Q: What does r²SCAN+rVV10 give for BaUTe4 (space group C2/m) (at 300 K) (remark: metallic, and in good metals electrons carry most of the heat; the lattice part leaves out scattering by electrons, so may be too high)?
A: The κ_lat is 1.2 W/mK, the kL (no isotope scattering) is 1.2 W/mK, the κL at 100 nm grain size is 0.99 W/mK, the thermal diffusivity of the lattice is 1.0 mm²/s, the heat capacity at constant volume (Cv) is 1.18 MJ/(m³ K) and the heat-capacity-weighted anharmonic linewidth (% of frequency) is 1.8.

Q: What does r2SCAN meta-GGA give for Ca3TeO6 (space group R-3) (at 600 K)?
A: The κph ∥ a is 4.5 W/mK, the κL,b is 4.5 W/mK and the lattice part of the thermal conductivity along c is 4.2 W/mK.

Task: estimate the r2SCAN meta-GGA result for BaLa2O7Sc2 (space group P42/mnm) (at 600 K).
Answer: κ_lat 2.1 W/mK, kL (no isotope scattering) 2.1 W/mK, κL at 100 nm grain size 1.8 W/mK, thermal diffusivity of the lattice 0.78 mm²/s, heat capacity at constant volume (Cv) 2.70 MJ/(m³ K) and heat-capacity-weighted anharmonic linewidth (% of frequency) 7.0

Q: What does r2SCAN meta-GGA give for Mn2P2S7 (space group C2) (at 600 K)?
A: The κ_lat is 1.1 W/mK, the kL (no isotope scattering) is 1.1 W/mK, the κL at 100 nm grain size is 0.91 W/mK, the thermal diffusivity of the lattice is 0.63 mm²/s, the heat capacity at constant volume (Cv) is 1.74 MJ/(m³ K) and the heat-capacity-weighted anharmonic linewidth (% of frequency) is 5.2.

Q: What does r²SCAN+rVV10 give for K2MgSe4Zn2 (space group C2/m) (at 300 K)?
A: The κph ∥ a is 0.75 W/mK, the κL,b is 1.3 W/mK and the lattice part of the thermal conductivity along c is 0.58 W/mK.

Q: What does r²SCAN+rVV10 give for BaLa2Se4 (space group I-42d) (at 600 K)?
A: The κ_lat is 0.84 W/mK, the kL (no isotope scattering) is 0.84 W/mK, the κL at 100 nm grain size is 0.77 W/mK, the thermal diffusivity of the lattice is 0.58 mm²/s, the heat capacity at constant volume (Cv) is 1.45 MJ/(m³ K) and the heat-capacity-weighted anharmonic linewidth (% of frequency) is 3.4.

Q: What does r²SCAN+rVV10 give for AlInMnSe4 (space group I-4) (at 600 K)?
A: The κ_lat is 2.3 W/mK, the kL (no isotope scattering) is 2.4 W/mK, the κL at 100 nm grain size is 1.6 W/mK, the thermal diffusivity of the lattice is 1.5 mm²/s, the heat capacity at constant volume (Cv) is 1.54 MJ/(m³ K) and the heat-capacity-weighted anharmonic linewidth (% of frequency) is 2.8.

Q: What does r2SCAN meta-GGA give for MgNbO6Ta (space group P21212) (at 300 K)?
A: The κph ∥ a is 7.4 W/mK, the κL,b is 4.8 W/mK and the lattice part of the thermal conductivity along c is 5.2 W/mK.

Task: estimate the r2SCAN meta-GGA result for S4SeZn5 (space group I-4m2) (at 300 K).
Answer: κph ∥ a 20 W/mK, κL,b 20 W/mK and lattice part of the thermal conductivity along c 15 W/mK

Task: estimate the r2SCAN meta-GGA result for AsIrS (space group Pca21) (at 600 K).
Answer: κ_lat 16 W/mK, kL (no isotope scattering) 16 W/mK, κL at 100 nm grain size 8.8 W/mK, thermal diffusivity of the lattice 6.6 mm²/s, heat capacity at constant volume (Cv) 2.45 MJ/(m³ K) and heat-capacity-weighted anharmonic linewidth (% of frequency) 0.50

Q: What does r2SCAN meta-GGA give for AsBeNa (space group P63/mmc) (at 300 K)?
A: The κ_lat is 10 W/mK, the kL (no isotope scattering) is 10 W/mK, the κL at 100 nm grain size is 7.3 W/mK, the thermal diffusivity of the lattice is 5.5 mm²/s, the heat capacity at constant volume (Cv) is 1.88 MJ/(m³ K) and the heat-capacity-weighted anharmonic linewidth (% of frequency) is 1.2.

Q: What does r2SCAN meta-GGA give for EuLiPS4 (space group I41/acd) (at 300 K)?
A: The κph ∥ a is 1.3 W/mK, the κL,b is 1.3 W/mK and the lattice part of the thermal conductivity along c is 0.97 W/mK.

Task: estimate the r²SCAN+U result for NiSb2O6 (space group P42/mnm) (at 300 K).
Answer: κph ∥ a 28 W/mK, κL,b 28 W/mK and lattice part of the thermal conductivity along c 34 W/mK

Task: estimate the r²SCAN+rVV10 result for Ca2S4Sn (space group Pnma) (at 300 K).
Answer: κph ∥ a 2.6 W/mK, κL,b 3.8 W/mK and lattice part of the thermal conductivity along c 4.3 W/mK

Task: estimate the r²SCAN+rVV10 result for Ba3NaS6Ta (space group R-3c) (at 600 K).
Answer: κph ∥ a 0.95 W/mK, κL,b 0.95 W/mK and lattice part of the thermal conductivity along c 0.94 W/mK

Task: estimate the r2SCAN meta-GGA result for Pt4Sb4Ti3 (space group I-42m) (at 600 K).
Answer: κph ∥ a 6.2 W/mK, κL,b 6.2 W/mK and lattice part of the thermal conductivity along c 5.9 W/mK